Crystal & Symmetry & Case & Theory & Work function φ [eV] \\
\hline
C14 ScRu2(10-10) & - & top layer Sc2Ru, then 2 Ru & r²SCAN & 3.57 \\
NiCoAsO6 & P-31c & (2-1-12) surface, ending in half a plane of NiO2 over 2 O & r²SCAN & 6.91 \\
In3 Se2(101) & Fdd2, #43 & top layer In, then Se & r²SCAN+rVV10 & 4.49 \\
Cu1 Ir1 Mg3 Pd1 Y3(10-10) & P-6, #174 & top layer MgCu, then Y & r²SCAN & 3.35 \\
Au1 Ga7 Sr2(100) & P4mm, #99 & top layer SrGa4, then SrAuGa3 & r²SCAN & 3.75 \\
Pb1 Pd1 Yb1(10-10) & P-62m, #189 & top layer a half layer of Pb1 Pd1 Yb1, then Pb & r²SCAN & 3.77 \\
CaZnSn & P63/mmc & (10-10) surface, ending in Zn (out of ZnSn) over Sn (out of ZnSn) and 2 Ca & r²SCAN & 3.39 \\
tungsten hemiboride (W2B) & I4/mcm, #140 & (001) slab, top layer B, then 2 W & r²SCAN & 5.02 \\
Au2 Ga2 Sn1(10-11) & P6_3/mmc, #194 & top layer Ga, then GaSn & r²SCAN & 4.40 \\
Hg2 Sr1(011) & Imma, #74 & top layer Hg, then Sr & r²SCAN & 2.90 \\
Ta3 W1(101) & Immm, #71 & top layer W, then Ta & r²SCAN & 3.72 \\
K1 Mo6 S8(10-11) & R-3, #148 & top layer K, then S & r²SCAN & 2.98 \\
Ag1 Mg3 Sr4(104) & P4/mmm, #123 & top layer Ag1 Mg3 Sr4, then Ag1 Mg3 Sr4 & r²SCAN & 2.84 \\
Ba3 Ga2 Sb4(100) & C2/m, #12 & top layer Sb, then Ga & r²SCAN+rVV10 & 4.26 \\
Ru7 W1(10-10) & P-6m2, #187 & top layer 2 Ru, then 2 Ru and WRu & r²SCAN & 4.70 \\
CsCl-type CaPd & Pm-3m & (111) surface, ending in Pd over Ca & r²SCAN & 3.70 \\